Calculated properties

Formula	Space group	System	Method	Remark	Result
corundum-type gallium oxide	-	S$_{\mathrm{O}}$, defect conc. 1E20/cm³, charge 0	HSE06 (partly with r²SCAN force constants) + T-matrix and Boltzmann transport	the same calculation in r2SCAN missed its lab check	mean inverse phonon lifetime at 1.5 THz from defect-induced force-constant changes alone 1.4 ns⁻¹; mean inverse phonon lifetime at 2 THz from defect-induced force-constant changes alone 5.6 ns⁻¹; mean inverse phonon lifetime at 3 THz from defect-induced force-constant changes alone 110 ns⁻¹; mean inverse phonon lifetime at 4 THz from defect-induced force-constant changes alone 88 ns⁻¹; mean inverse phonon lifetime at 6 THz from defect-induced force-constant changes alone 78 ns⁻¹; mean inverse phonon lifetime at 8 THz from defect-induced force-constant changes alone 130 ns⁻¹
alpha-alumina	-	Mn$_{\mathrm{i}}$, defect conc. 1E20/cm3, q = +3, 2 unpaired e⁻, excl. free-carrier scattering	PBEsol (partly with r²SCAN force constants) + T-matrix and Boltzmann transport	the same calculation in r2SCAN missed its lab check on dopants that give free carriers; the defect's scattering is probably a little low; leaves out scattering by the defect's spin or reorientation	mean inverse phonon lifetime at 2 THz from defect-induced force-constant changes alone 2.4 ns⁻¹; mean inverse phonon lifetime at 3 THz from defect-induced force-constant changes alone 12 ns⁻¹; mean inverse phonon lifetime at 4 THz from defect-induced force-constant changes alone 39 ns⁻¹; mean inverse phonon lifetime at 6 THz from defect-induced force-constant changes alone 220 ns⁻¹; mean inverse phonon lifetime at 8 THz from defect-induced force-constant changes alone 220 ns⁻¹; mean inverse phonon lifetime at 12 THz from defect-induced force-constant changes alone 250 ns⁻¹
indium gallium zinc oxide	R3m, No. 160	Sc$_{\mathrm{Ga}}$, ordered host, 1×10²⁰ defects per cm³ in charge state 0	HSE06 (partly with r²SCAN force constants) + T-matrix and Boltzmann transport	the same calculation in r2SCAN missed its lab check; the real, disordered material conducts heat much less well	mean inverse phonon lifetime at 0.5 THz from defect-induced force-constant changes alone 0.0012 ns⁻¹; mean inverse phonon lifetime at 1 THz from defect-induced force-constant changes alone 0.019 ns⁻¹; mean inverse phonon lifetime at 2 THz from defect-induced force-constant changes alone 0.47 ns⁻¹
ZnTe	F-43m	F on Te's site, charge +1, F relaxed off the site, no free-carrier scattering, 1e20 defects/cm³	HSE06 (partly with r²SCAN force constants) + T-matrix and Boltzmann transport	the same calculation in r2SCAN missed its lab check on dopants that give free carriers; the defect's scattering is probably a little low	mean inverse phonon lifetime at 0.5 THz from defect-induced force-constant changes alone 0.89 ns⁻¹; mean inverse phonon lifetime at 1 THz from defect-induced force-constant changes alone 69 ns⁻¹; mean inverse phonon lifetime at 1.5 THz from defect-induced force-constant changes alone 70 ns⁻¹; mean inverse phonon lifetime at 2 THz from defect-induced force-constant changes alone 72 ns⁻¹
zinc-blende InP	F-43m	Ni on In's site, charge -1, 2 unpaired electrons, no free-carrier scattering, 1e20 defects/cm³	PBEsol (partly with r²SCAN force constants) + T-matrix and Boltzmann transport	the same calculation in r2SCAN missed its lab check on dopants that give free carriers; the defect's scattering is probably a little low; leaves out scattering by the defect's spin or reorientation; from a small supercell, whose images affect the defect strongly; sensitive to a small gap between the defect's levels	mean inverse phonon lifetime at 0.5 THz from defect-induced force-constant changes alone 2.0 ns⁻¹; mean inverse phonon lifetime at 1 THz from defect-induced force-constant changes alone 150 ns⁻¹; mean inverse phonon lifetime at 1.5 THz from defect-induced force-constant changes alone 57 ns⁻¹; mean inverse phonon lifetime at 2 THz from defect-induced force-constant changes alone 69 ns⁻¹; mean inverse phonon lifetime at 3 THz from defect-induced force-constant changes alone 14 ns⁻¹
carbon	Fd$\bar{3}$m, No. 227	Mg$_{\mathrm{C}}$, 1×10^20 uncharged defects per cm³, each with 2 unpaired electrons	r²SCAN + T-matrix and Boltzmann transport	this method missed its lab check; leaves out scattering by the defect's spin or reorientation; rough, as its spin state depends on the k-points; rough, as a distortion around the defect is nearly unstable; sensitive to a small gap between the defect's levels	mean inverse phonon lifetime at 4 THz from defect-induced force-constant changes alone 1600 ns⁻¹; mean inverse phonon lifetime at 6 THz from defect-induced force-constant changes alone 39 ns⁻¹; mean inverse phonon lifetime at 8 THz from defect-induced force-constant changes alone 68 ns⁻¹; mean inverse phonon lifetime at 12 THz from defect-induced force-constant changes alone 380 ns⁻¹; mean inverse phonon lifetime at 16 THz from defect-induced force-constant changes alone 250 ns⁻¹; mean inverse phonon lifetime at 24 THz from defect-induced force-constant changes alone 170 ns⁻¹
rutile germanium dioxide	P4$_{2}$/mnm, No. 136	H$_{\mathrm{i}}$, 1×10²⁰ cm⁻³ of defects in the +1 charge state, neglecting phonon-carrier scattering	HSE06 (partly with r²SCAN force constants) + T-matrix and Boltzmann transport	the same calculation in r2SCAN missed its lab check on dopants that give free carriers; the defect's scattering is probably a little low	mean inverse phonon lifetime at 1.5 THz from defect-induced force-constant changes alone 0.11 ns⁻¹; mean inverse phonon lifetime at 2 THz from defect-induced force-constant changes alone 0.33 ns⁻¹; mean inverse phonon lifetime at 3 THz from defect-induced force-constant changes alone 1.9 ns⁻¹; mean inverse phonon lifetime at 4 THz from defect-induced force-constant changes alone 8.4 ns⁻¹; mean inverse phonon lifetime at 6 THz from defect-induced force-constant changes alone 28 ns⁻¹; mean inverse phonon lifetime at 8 THz from defect-induced force-constant changes alone 30 ns⁻¹
baddeleyite (zirconia)	-	C$_{\mathrm{O}}$, 3-fold O site, q = -2, 1e20 cm⁻³ defects, no phonon-carrier scattering	PBEsol (partly with r²SCAN force constants) + T-matrix and Boltzmann transport	the same calculation in r2SCAN missed its lab check on dopants that give free carriers; the defect's scattering is probably a little low; the host's anharmonic force constants fit less well than usual	mean inverse phonon lifetime at 1.5 THz from defect-induced force-constant changes alone 2.9 ns⁻¹; mean inverse phonon lifetime at 2 THz from defect-induced force-constant changes alone 12 ns⁻¹; mean inverse phonon lifetime at 3 THz from defect-induced force-constant changes alone 87 ns⁻¹; mean inverse phonon lifetime at 4 THz from defect-induced force-constant changes alone 86 ns⁻¹; mean inverse phonon lifetime at 6 THz from defect-induced force-constant changes alone 69 ns⁻¹; mean inverse phonon lifetime at 8 THz from defect-induced force-constant changes alone 82 ns⁻¹